* SrRhZn (space group P4/nmm), (100) surface, 9.0 Å film: r²SCAN surface energy 0.90 J/m²
* germanium (Ge) (space group C2/m): GGA-PBEsol lattice constant c 2.667 Å, density 6.351 g/cm³, mean distance to the nearest neighbour 2.667 Å, mean distance from Ge to its 6 nearest neighbours 2.668 Å [expt.: Ge (Fd-3m): density 5.323 g/cm³ (at STP)]
* B2 RhIn, ruthenium replacing indium, 1 in every 16 substituted: r²SCAN density of states within about 0.4 eV of the Fermi level 0.502 states/eV per atom, spin polarisation near the Fermi level -6.73 %, net spin moment of the cell 3.966 μB, largest spin moment on one atom 2.337 μB
* V2Sn (space group I4/mmm), (101) surface, 12.1 Å thick layer: GGA-PBEsol density of states within about 0.2 eV of the Fermi level 0.910 states/eV per atom
* Nb3Au (space group P4/mmm): HSE06 density of states within about 0.2 eV of the Fermi level 0.711 states/eV per atom, mean Fermi velocity 4.801 10⁵ m/s
* Ta9AsTe17 (space group Cm): rev-vdW-DF2 density of states within about 0.4 eV of the Fermi level 0.398 states/eV per atom
* Sb2STe2 (space group R-3m): rVV10 bulk modulus 36 GPa
* WCo3 (space group I4/mmm), Ru substituting for Co (site 3 of 3), 1 in 24: GGA-PBEsol (remark: doubtful) net spin moment of the cell 0.002 μB
* Ga7PAs5Sb (space group P1), lead replacing gallium (site 3 of 7), 1 in every 14 substituted: r²SCAN (remark: doubtful) substitution energy 1.75 eV
* Si2Te, 2D sheet: r²SCAN lattice constant a 3.830 Å, lattice constant b 3.989 Å, height between the outermost atoms 7.252 Å
* MnFeZnAl (space group Pmmm): PET-OMat-S (machine-learned potential) bulk modulus 121 GPa
* TbRu2P2 (space group I4/mmm), (100) surface, 6.0 Å thick layer: GGA-PBEsol mean distance to the nearest neighbour 2.430 Å, distance between the film's outermost nuclei 4.128 Å, shortest distance between two atoms 2.256 Å
* ordered Sn0.25Ge0.1875Si0.5625 (space group Pm), neutral native germanium interstitial, cell size N_atoms = 32: r²SCAN largest shift of a host atom 0.183 Å
* Pd3In7 (space group Im-3m), Hf substituting for In (7-fold site), 1 in 28: HSE06 substitution energy 0.64 eV
* RhAg8 (space group I4/mmm), (001) surface, 6.1 Å film: vdW-DF-C09 work function 4.41 eV
* Sc2SbSe (space group Pnma), Mo substituting for Sb, 1 in 8: SG4 (remark: doubtful: it includes the strain energy of another functional's geometry) substitution energy 4.67 eV